Task: estimate the HSE06 on r2SCAN+rVV10 geometries result for Ce-substituted Pbca HfO2 (antipolar orthorhombic), Ce/(all cations) = 6.25% (film constrained in plane to the (111) net of the polar phase, biaxially strained by -1%, own lowest-energy orientation, alloy modeled by one Hf30Ce2O64 SQS) (remark: not checked against measurements).
Answer: highest occupied electronic level measured from that of the polar Pca2_1 film, with energies lined up at the anions -0.12 eV and CBM relative to the polar Pca21 film's CBM, anion-aligned 0.04 eV

Q: What does HSE06 on r2SCAN+rVV10 geometries give for monoclinic Hf0.5Zr0.5O2, space group P21/c, doped with aluminum (6.25% of cation sites) and containing 1.56% compensating oxygen vacancies (film constrained in plane to the (001) net of the polar phase, biaxially strained by -2%, own lowest-energy orientation, alloy modeled by one Hf15Zr15Al2O63 SQS) (remark: not checked against measurements)?
A: The highest occupied electronic level measured from that of the polar Pca2_1 film, with energies lined up at the anions is -0.05 eV and the CBM relative to the polar Pca21 film's CBM, anion-aligned is 0.04 eV.

Q: What does HSE06 on r2SCAN+rVV10 geometries give for Gd-doped polar orthorhombic ZrO2 (Pca2₁) with Gd on 6.25% of cation sites and charge-compensating vacancies on 1.56% of O sites (film constrained in plane to the (001) net of the polar phase, biaxially strained by +2%, own lowest-energy orientation, alloy modeled by one Zr30Gd2O63 SQS) (remark: not checked against measurements; 4f levels left out)?
A: The highest occupied electronic level measured from that of the polar Pca2_1 film, with energies lined up at the anions is -0.02 eV and the CBM relative to the polar Pca21 film's CBM, anion-aligned is 0.02 eV.

Task: estimate the HSE06 on r2SCAN+rVV10 geometries result for polar orthorhombic (Pca21) HfO2 with Ti on 6.25% of the cation sites (clamped to the polar phase's (111) plane at +3% biaxial strain, in its own lowest orientation, one quasi-random Hf30Ti2O64 cell) (remark: not checked against measurements).
Answer: highest occupied electronic level measured from that of the polar Pca2_1 film, with energies lined up at the anions 0.00 eV and CBM relative to the polar Pca21 film's CBM, anion-aligned 0.00 eV